First-principles data

At the PBEsol on HSE06 geometries level, interstitial C (charge +1; spin moment 1 μB; 4.3 Å into the 4H-SiC from the interface at the Si face (0001) of 4H-SiC; nearest its centre are C at 0.0 Å, C at 1.3 Å and Si at 1.8 Å) in a stack of SiO2/4H-SiC stack with (0001) and (000-1) interfaces (remark: atoms' shifts narrowly missed their lab check; one small model of the interface) shows a change in initial-state C 1s binding energy caused by the defect at one atom 1.3 Å from its centre of 1.59 eV, a change in initial-state Si 2p binding energy caused by the defect at one atom 1.8 Å from its centre of 0.18 eV, a change in initial-state Si 2p binding energy caused by the defect at one atom 1.9 Å from its centre of 0.88 eV, a defect-induced initial-state Si 2p binding-energy shift averaged over 2 atoms 2.6 Å from the defect center of 0.51 eV, a change in initial-state C 1s binding energy caused by the defect at one atom 2.7 Å from its centre of 0.14 eV and a defect-induced initial-state C 1s binding-energy shift averaged over 2 atoms 2.8 Å from the defect center of 0.55 eV.